Calculations on orthorhombic perovskite calcium manganite with DFT-LDA (remark: not the ground state) yield a ρ of 4.809 g/cm^3, an average nearest-neighbor distance of 1.955 Å, a lattice constant a of 5.223 Å, a unit-cell parameter b of 7.325 Å, a lattice parameter c of 5.163 Å and a shortest interatomic distance involving Mn of 1.871 Å. Experiment gives CaMnO3 (Pnma) a = 7.465 Å (perovskite, pseudocubic doubled cell, 90% of Mn is Mn4+, on the paper's own axes).